{"formula": "a-InGaZnO4 model prepared by cooling at 3 K/ps", "case": "O atom (bonded to 3 In and 1 Zn; 3.42 Å from the defect) at an O vacancy holding one H (charge +1; as H on metal; the missing O was bonded to 2 In and 1 Ga; nearest metals Ga at 1.9 Å, In at 2.0 Å, In at 2.4 Å, Ga at 3.3 Å and Zn at 3.4 Å)", "xc": "LAK on r²SCAN geometries", "remark": "such values missed their lab check; a learned potential made the glass", "C_Q (e²qQ/h) of ¹⁷O [MHz]": 2.51}